DFT results

La2Ru2Ge [Immm], (121) surface by DFT-r2SCAN (remark: perhaps lowered by a distortion) → surface energy 0.87 J/m2
antiperovskite InSc3N (111) surface by DFT-r2SCAN → surface energy 1.82 J/m2
CaYPd2 [Fm-3m], (111) surface by DFT-PBE → surface energy 0.94 J/m2
Pd3Te2 [R32], (21-31) surface by DFT-r2SCAN → surface energy 0.73 J/m2
Sr2InN (strontium indium nitride) [Pmma, no. 51], (301)-oriented surface by r2SCAN+rVV10 → surface energy 0.62 J/m2
BeZnAl6As8 (beryllium zinc aluminum arsenide) [F-43m, no. 216], (110)-oriented surface by DFT-r2SCAN → surface energy 0.72 J/m2
BaW2P2 (barium tungsten phosphide) [I4/mmm, no. 139], (001)-oriented surface, a different cut by DFT-PBE → surface energy 1.00 J/m2
WMnB (tungsten manganese boride) [Pnma, no. 62], (201)-oriented surface by DFT-r2SCAN → surface energy 3.34 J/m2
PaGeSe (001) surface [I4/mmm, no. 139] by r2SCAN+rVV10 → surface energy 0.68 J/m2
Mg10Pd11Au2 [I4/mmm], (001) surface by DFT-r2SCAN → surface energy 1.16 J/m2
CsCl-type PdYb (110) surface by r2SCAN+rVV10 → surface energy 1.18 J/m2
LiPtInPb [F-43m], (331) surface by r2SCAN+rVV10 → surface energy 0.59 J/m2
LiPt7 [Fm-3m], (111) surface by DFT-PBE → surface energy 1.49 J/m2
HfSi2 (hafnium silicide) [Fddd, no. 70], (001)-oriented surface by DFT-r2SCAN → surface energy 1.93 J/m2
SrPtCd intermetallic [Pnma, no. 62], (001)-oriented surface by DFT-PBE → surface energy 0.76 J/m2
δ′-LiAl3 [Pm-3m], (221) surface by r2SCAN+rVV10 → surface energy 1.05 J/m2
L12 AlZr3 (111) surface by r2SCAN+rVV10 → surface energy 2.01 J/m2
Mg3TeO6 [R-3], (01-12) surface by DFT-r2SCAN → surface energy 1.35 J/m2
LuYPd2 intermetallic [Fm-3m, no. 225], (331)-oriented surface by DFT-r2SCAN → surface energy 1.26 J/m2
BaCN2 [I4/mcm], (101) surface by r2SCAN+rVV10 → surface energy 0.80 J/m2
Ni2BaB2C (112) surface [I4/mmm, no. 139], ISPIN = 1 by DFT-r2SCAN → surface energy 0.61 J/m2
BaAg2 [P6/mmm], (11-20) surface by DFT-r2SCAN → surface energy 0.66 J/m2
PbInCl7 [C2/m], (001) surface by r2SCAN+rVV10 → surface energy 0.09 J/m2
CaBa2B6O12 (0001) surface [R-3, no. 148] by r2SCAN+rVV10 → surface energy 0.62 J/m2
YRh4B4 (yttrium rhodium boride) [P4_2/nmc, no. 137], (001)-oriented surface by DFT-r2SCAN → surface energy 1.75 J/m2
RbTh3As4 [R-3m], (0001) surface, another cut by DFT-PBE → surface energy 0.63 J/m2
LaRu3B2 [P6/mmm], (10-10) surface by DFT-r2SCAN → surface energy 2.14 J/m2
MoPt2-type VPt2 [Immm], (001) surface by DFT-PBE → surface energy 2.22 J/m2
IrZn [Pm-3m], (210) surface by DFT-r2SCAN → surface energy 2.04 J/m2
BaCuP (barium copper phosphide) [P6_3/mmc, no. 194], (10-11)-oriented surface by DFT-PBE → surface energy 0.73 J/m2
LiPd2CuH2 (lithium palladium copper hydride) [Cmmm, no. 65], (111)-oriented surface by r2SCAN+rVV10 → surface energy 1.14 J/m2
monteponite (CdO), (100)-oriented surface by DFT-PBE → surface energy 0.55 J/m2; vs expt.: CdO (Fm-3m): mean surface energy 0.5 J/m² (rough surface enthalpy from heat of dissolution of powder, heat of solution calorimetry)